Calculated properties

## Bi2AsTe (R-3m)
v2-sregTM results
calculated electronic band gap: 0.0 eV

## SrSc2SnO6 (R3)
r²SCAN results
calculated electronic band gap: 4.5 eV

## BaAgBi (11-20) surface (P63/mmc), 4.9 Å thick film
HSEsol results
calculated electronic band gap: 1.3 eV

## RhAg2F8 (100) surface (C2/m), 9.6 Å thick film
r²SCAN-L results
calculated electronic band gap: 0.0 eV

## ScCo2 (P63/mmc), (10-10) surface, 12.4 Å film
HSE03 results
calculated electronic band gap: 0.0 eV
experimental value: bulk ScCo2 (MgCu2 type, Fd-3m): band gap 0 eV (a metal, no gap)

## MgLa4Ag2Zn (C2/m)
SG4 results
calculated electronic band gap: 0.0 eV

## HfMo2Ga2 (100) surface (P4/mbm), 10.3 Å thick film
HSE06 results
calculated electronic band gap: 0.0 eV

## Pd2AgCu3 (P4/mmm)
HSE06 results
calculated electronic band gap: 0.0 eV

## CoPt3 (P4/mmm), (110) surface, 3.8 Å film
r²SCAN results
calculated electronic band gap: 0.0 eV

## B19 WIr (110) surface, 10.5 Å thick film
HSE06 results
calculated electronic band gap: 0.0 eV

## AuGaSe2 (101) surface (P42/m), 13.2 Å thick film
HSE06 results
calculated electronic band gap: 3.0 eV

## IrNiSe4 (C2/m), sheet, 2-layer-thick film
r²SCAN+rVV10 results
calculated electronic band gap: 0.0 eV

## SnGe4Se2Te3 (R3m), (11-20) surface, 4.1 Å film
HSE06 results
calculated electronic band gap: 1.2 eV

## MgMoF6 (C2/m)
vdW-DF-C09 results
calculated electronic band gap: 0.0 eV

## EuMgBi2 (Fmmm)
HSEsol results
calculated electronic band gap: 0.0 eV

## CoPdZn2 (110) surface (P4/mmm), 6.2 Å thick film
PBEsol results
calculated electronic band gap: 0.0 eV